Within r²SCAN+rVV10, the removal of one surface atom as AlCl3(g) on chlorine-exchanged hydroxylated α-Al2O3(0001) (15.3 bridging OH nm⁻², 5.1 nm⁻² of them replaced by Cl) (1.37 nm² surface cell) (remark: not checked against measurements; a rebuilt layer, which a real surface needn't reach; an upper bound) is found to have a removal energy (at the easiest site found, with any ligands taken from the surface) of 2.83 eV.

Within r²SCAN, complex of one Rh atom on an Si site and one Si vacancy in Rh2Si (rhodium silicide) (space group Pnma, No. 62) (remark: not checked against measurements; a lower path may exist) is found to have a migration volume (along a) of 7.4 Å³, a Vineyard attempt frequency (along a) of 10 THz and a magnitude of the saddle's imaginary frequency (along a) of 5.4 THz.

Within r²SCAN, the 98 O atoms in non-crystalline In–Ga–Zn oxide with [In]:[Ga]:[Zn] = 3:1:1 (pristine, quenched model 1) (remark: such values missed their lab check; a learned potential made the glass) is found to have a mean size of the quadrupole coupling C_Q of ¹⁷O (over all) of 3.20 MHz, a mean size of the quadrupole coupling C_Q of ¹⁷O (over the 37 bonded to 3 metals) of 4.45 MHz and a mean size of the quadrupole coupling C_Q of ¹⁷O (over the 61 bonded to 4 metals) of 2.45 MHz.

Within transition-state theory on HSE06-D3(BJ)//r²SCAN+rVV10, the reaction O-H* + MoCp2H2 → O-MoH2(C5H5)* + CpH (MoCp2H2 = bis(cyclopentadienyl)dihydridomolybdenum) on amorphous SiO2 with 4.1 OH per nm² (1.45 nm² cell, gas at 10 Pa) (remark: r2SCAN+rVV10 missed its lab check on sticking probabilities; one patch of a glass that a learned potential made; the adsorbed and transition states count from slightly different forms of the surface; the reference surface relaxed to a lower form; the slab has a lower form; with estimated vibrations) is found to have a log10 of the rate constant of the reaction from the adsorbed state in s⁻¹ (250 °C) of 0.1.